First-principles data

According to r2SCAN meta-GGA, TiHf<sub>3</sub>Sr<sub>4</sub>O<sub>12</sub> (P-1) has a formation enthalpy of -3.59 eV/atom. According to r2SCAN meta-GGA, NbZr<sub>2</sub>B<sub>6</sub> (P6/mmm) has a formation enthalpy of -0.96 eV/atom. At the r²SCAN+rVV10 level, Al<sub>2</sub>AsP (P-4m2) shows a formation enthalpy of -0.66 eV/atom. According to r2SCAN meta-GGA, CoFe<sub>64</sub>Si<sub>63</sub> (Pm-3m) has a formation enthalpy of -0.26 eV/atom.